PBEsol predicts that Al2ScGaN4 (R3m) has a V/N of 9 Å^3/atom. PET-MAD-S 1.6 (machine-learned potential) predicts that Cs2AgF3 (Immm) has a V/N of 22 Å^3/atom. N12 gives Ir2In2B (C2/m) a V/N of 16 Å^3/atom. AM05 gives Ru2PtNi (Cmmm) a V/N of 13 Å^3/atom. PBEsol gives Al2NP (R3m) a V/N of 15 Å^3/atom. PBEsol gives Ga4B2As5Sb (P3m1) a V/N of 20 Å^3/atom. HSE06 predicts that TiNb2V (F-43m) has a V/N of 16 Å^3/atom. r2SCAN+rVV10 predicts that SrCaSn3O8 (Cm) has a V/N of 14 Å^3/atom.